We ran PBE+D3(BJ) on Sb on the Hf site in ordered Hf0.5Ti0.5S2 (P-3m1, #164) (Sb doping level: 11.1%) and found that its lattice constant a is 3.502 Å, its lattice constant c is 11.28 Å, its mean distance from the doped site to its 6 nearest neighbours is 2.565 Å and its change in volume per atom is 0.528 %.